Task: estimate the DFT-HSE06 result for the complex formed by a Sb substitutional and a Te substitutional in c-Si (total magnetic moment 0 μB for q = +1 and 1 μB for q = 0) (remark: it has rearranged away from the named sites; depends on the cell's size; such energies were too low in their lab check).
Answer: vertical photoionisation energy for electron release from charge state 0 0.11 eV, vertical PL energy, valence band hole captured by the defect at q = 0 1.03 eV and vertical absorption energy for exciting a valence band electron to the defect at charge +1 1.09 eV

Q: What does ωB97M-V/SMD//B3LYP-D4 give for scission of the Si-O bond of Si(CH2CH2CF3)(CH3)2-OSiH3 by water in aqueous medium, with Si(CH2CH2CF3)(CH3)2-OSiH3 a cluster model of a silylated oxide or low-k film (associative route in pure H₂O, 3 explicit waters in addition to the reactants) (remark: this method missed its lab check)?
A: The Gibbs free energy of activation ΔG‡ at 25 °C for the greatest climb from the reactants or any previously reached minimum is 146.1 kJ/mol and the log10 of the Eyring rate constant per bond (s⁻¹) in pure water at 25 °C is -12.8.

Task: estimate the DFT-HSE06 result for W on Hf's site next to a vacancy of Hf in monoclinic HfO2 (P21/c) (charge -1, spin 1/2, about C1 symmetry, nucleus: Hf with 7 O at 2.05 to 2.21 Å, 2.11 Å from the atom with the most spin) (remark: this charge is never the stable one; the isotropic part lacks core polarization).
Answer: isotropic hyperfine coupling constant of ¹⁷⁷Hf -25.4 MHz and dipolar ¹⁷⁷Hf hyperfine coupling constant T (A∥ = a_iso + 2T) -0.63 MHz

Q: What does DD-PBE0 on HSE06 geometries give for F on O's site next to Sc on Mg's site in MgO (Fm-3m) (charge +1, spin 1/2, about C2v symmetry, nucleus: Sc with 5 O at 2.12 to 2.20 Å and 1 F at 2.26 Å, part of the defect and with the most spin) (remark: transition-metal guests' couplings missed their lab check; the orbital term is left out, and may be large)?
A: The a_iso(⁴⁵Sc) is -147 MHz and the axial ⁴⁵Sc HFC parameter b (A_∥ = A_iso + 2b) is -42.1 MHz.

Task: estimate the LAK on r2SCAN geometries result for Sn-doped AlP (F-43m, 7.6×10²⁰ cm⁻³, 3.12% of Al sites substituted) (periodic charge-neutral doping, pristine r2SCAN lattice constants, SOC not included) (remark: not checked against measurements).
Answer: number of free electrons per dopant atom 1

Task: estimate the HSE06+rVV10 on r2SCAN+rVV10 geometries result for one gold atom on an unsupported 1T-phase HfSe2 monolayer with one selenium vacancy on the upper side (remark: the same calculation in r2SCAN+rVV10 missed its lab check).
Answer: energy difference between the penetration transition state and an adatom on the pristine sheet, positive if the transition state is higher 0.69 eV

Task: estimate the RPBE//rev-vdW-DF2 result for CH3F(ads) → CH3(ads) + F(ads) on the Pt(111) surface.
Answer: energy of the activated complex relative to the reactant in the gas phase 2.18 eV

Task: estimate the ωB97M-V/SMD//B3LYP-D4 result for the aqueous cleavage of the Al-O bond of Al(OH)2(H2O)-OSi(OH)3 (a cluster model of a silicate of Al) by water (helped by NH3) (3 more waters included explicitly, 1 mol dm⁻³ etchant, proceeds by hydrolysis) (remark: this method missed its lab check; includes the metal's uptake of water; the metal may hold too few waters; forms with a further bridge, which can be much lower, were left out).
Answer: Gibbs free energy of the TS relative to separated reactants, Al-O cleavage with H transfer, at 25 °C 29.6 kJ/mol

Q: What does LAK on r2SCAN geometries give for an O atom (bonded to 3 Ga; 2.86 Å from the defect) at interstitial H (charge -1; as H on metal; nearest metals Ga at 1.6 Å, Ga at 2.0 Å, Ga at 3.1 Å, Ga at 3.6 Å and Ga at 3.6 Å) in amorphous Ga2O3 (a-Ga2O3) (remark: such values missed their lab check; a learned potential made the glass; usually not the lowest form at this charge)?
A: The C_Q(¹⁷O) is 5.07 MHz.

Q: What does rev-vdW-DF2 give for adsorbed CH2CO on Rh(100) (remark: this method missed its lab check)?
A: The adsorbate binding energy (negative = attractive) is -2.27 eV and the formation energy w.r.t. CH4(g) + H2O(g) + H2(g) is 1.59 eV.

Task: estimate the PBEsol ΔSCF on HSE06 geometries result for a C atom (bonded to 1 H at 1.10 Å and 3 Si at 1.85 to 1.88 Å; bonded to the added H; 2.2 Å into the 4H-SiC from the interface) at a Si vacancy with added 2 H (charge -2; 2.2 Å into the 4H-SiC from the interface) in a stack of SiO2/4H-SiC(11-20) (remark: atoms' shifts narrowly missed their lab check; one small model of the interface).
Answer: C 1s XPS chemical shift from the mean binding energy in the defect-free 4H-SiC interior -1.02 eV, C 1s ΔBE (initial-state part, ref. mean BE inside 4H-SiC without the defect) -1.35 eV and final-state shift ΔE_final(C 1s) vs. the mean line inside defect-free 4H-SiC 0.33 eV

Q: What does r2SCAN+rVV10 give for the etch step H(g) → H (on the site's neighbour Ge), with the surface's Si-Ge parted (the first reaction of H• near the Si-Ge back bond of (*Ge)2SiCl2; once the site has reacted with 1 Cl2) on (2×1) Si0.5Ge0.5(100) with one chlorine atom chemisorbed on each atom of the surface dimers (near the site: one Ge that starts bonded to Si at 2.37, Si at 2.39, Si at 2.42 and Ge at 2.47 Å, 1.22 nm² cell) (remark: this method missed its lab check on barriers; another bond may react more easily; includes the strain of a crowded layer; one random arrangement of the alloy; semilocal DFT tends to lower or remove radicals' barriers; the saddle may be that of another motion)?
A: The barrier height ΔE‡ above the adsorbed pre-reaction complex is 0.03 eV, the ΔE‡ measured from the separated reactants is -0.05 eV, the reverse activation energy is 1.06 eV and the overall forward barrier (maximum energy rise between any two states in reaction order) is 0.03 eV.

Q: What does ωB97M-V/SMD//B3LYP-D4 give for the second transition state in the aqueous cleavage of the Ge-Ge bond of Ge(GeH3)(OH)2-GeH3 (a cluster model of germanium) by HF2⁻ (3 further explicit waters, etchant at 1 mol/L, associative path; at this point: Ge-Ge breaks)?
A: The WBI of the Ge–Ge bond to the leaving group is 0.11, the IAO-derived charge of the germanium center is 1.35 e and the IAO charge on the leaving Ge is -0.38 e.

Q: What does DFT-HSE06 give for an O vacancy with added 2 H near the interface of amorphous HfO2 on amorphous SiO2 (model 2) (0.3 Å into the amorphous HfO2 from interface 1) (remark: one site in one model; a metastable level; the passivant doesn't stay bonded at the defect; includes a wider rearrangement of the stack; an unsure charge correction; this method missed its lab check)?
A: The (+4/+3) charge transition level above the VBM of amorphous HfO2 is 4.41 eV.

Q: What does PBEsol on HSE06 geometries give for interstitial H (charge -1; 2.2 Å into the amorphous Al2O3 from the interface; nearest its centre are H at 0.0 Å, Al at 1.7 Å and Al at 1.9 Å) in a stack of a-Al2O3-coated a-SiO2 (remark: atoms' shifts narrowly missed their lab check; one small model of the interface; includes a wider rearrangement of the stack)?
A: The initial-state contribution to the defect-induced O 1s binding-energy shift of an atom 2.3 Å from the defect's center is 0.35 eV.

Q: What does ωB97M-V//ωB97X-D3(BJ) give for the gas-phase proton-transfer reaction SiH(CH3)3 + PH3 → CH3SiH(CH3)PH2 + CH4?
A: The enthalpy change of the reaction at 298 K is -18.4 kJ/mol, the ΔG of reaction at 100 °C and 1 bar is -20.4 kJ/mol, the ΔG of reaction at 200 °C and 1 bar is -20.9 kJ/mol, the ΔG of reaction at 300 °C and 1 bar is -21.4 kJ/mol and the ΔG of reaction at 400 °C and 1 bar is -21.8 kJ/mol.

Q: What does HSE06 ΔSCF on r2SCAN+rVV10 geometries give for a surface Zr atom (bonded to 6 O, and to F of the adsorbate; 1.6 Å below the adsorbate-free surface's top heavy atom; one of 3 alike) beside the adsorbed product of the step WF5* → WF4* + F* (earlier: WF6 dissociates at its bond to F) on pristine monoclinic ZrO2(-111) (surface coverage 0.75 nm⁻²) (remark: its lab check passed, but had no case like this; its calibration, in a metal, may not carry over; the product may have lower forms; less sure for a transition metal in a compound)?
A: The Zr 3d5/2 core ionization energy (relative to the vacuum level of the surface with no adsorbate, calibrated using one experimental peak) is 187.10 eV.

Q: What does r2SCAN with semicore states give for an In atom (bonded to 6 O at 2.07 to 2.53 Å) in amorphous phase of In-Ga-Zn-O with 10:1:1 cation stoichiometry (defect-free quenched configuration #7) (remark: such values missed their lab check, which had only other elements; a learned potential made the glass; the sign means little, as η is near 1)?
A: The ¹¹⁵In quadrupole coupling C_Q (eQV_zz/h) is -309 MHz.

Task: estimate the r2SCAN with semicore states result for a Ga atom (bonded to 6 O at 1.89 to 2.24 Å) in amorphous phase of In-Ga-Zn-O with 1:4:1 cation stoichiometry (defect-free quenched configuration #8) (remark: such values missed their lab check; a learned potential made the glass).
Answer: ⁷¹Ga quadrupolar coupling constant C_Q -20.8 MHz

Task: estimate the DFT-r2SCAN result for an O vacancy near the interface of amorphous La2O3 on amorphous SiO2 (3.3 Å into the amorphous SiO2 from interface 1, at a site bonded to 2 Si) (remark: one site in one model; a metastable level in HSE06; not converged with the cell's size; the same calculation in HSE06 missed its lab check).
Answer: (-1/-2) charge transition level above the VBM of amorphous La2O3 2.79 eV

Q: What does HSE06 ΔSCF on r2SCAN+rVV10 geometries give for a C atom (in C4H12NSi; bonded to 3 H and C; one of 2 alike) of the adsorbed product of the step O-H* + SiH2(NEt2)2 → O-SiH2(NEt2)* + HNEt2 on hydroxylated anatase TiO2 (001) facet with 4.7 singly coordinated OH groups per nm² (surface coverage 0.78 nm⁻²) (remark: not checked against measurements; the real surface's full reconstruction is left out; the product may have lower forms)?
A: The core-level C 1s binding-energy shift relative to C bonded to 3 H and C in gaseous SiH2(NEt2)2 is -0.36 eV.

Task: estimate the ωB97M-V/SMD//B3LYP-D4 result for the aqueous cleavage of the B-O bond of BF2-OSi(OH)3 (a cluster model of borosilicate glass) by F⁻ with NH4⁺ (3 additional explicit water molecules, 1 M preassociated etchant, associative pathway) (remark: this method missed its lab check; no saddle was found, so a constrained structure stands in for it).
Answer: E_el(TS1) − E_el(separated reactants) for B–O bond formation with 2 H transfers -55.4 kJ/mol

Task: estimate the G0W0@ωB97X-D3(BJ)//ωB97X-D3(BJ) result for gaseous OsH4 (name: osmium tetrahydride) (remark: not checked against measurements).
Answer: electron binding energy of occupied level 1, numbered downward from the highest with degenerate levels taken together 9.0 eV, electron binding energy of occupied level 2, numbered downward from the highest with degenerate levels taken together 12.5 eV and electron binding energy of occupied level 3, numbered downward from the highest with degenerate levels taken together 13.5 eV

Q: What does ωB97X-D3(BJ) give for the transition state of the gas-phase abstraction ScCp2Cl + SiCl3 → ScCp2 + SiCl4 (on the doublet surface)?
A: The breaking Sc–Cl bond length is 3.06 Å, the MBO of the breaking Sc–Cl bond is 0.24, the d(Si–Cl) of the forming bond is 2.16 Å and the BO_Mayer(Si–Cl) of the forming bond is 0.93.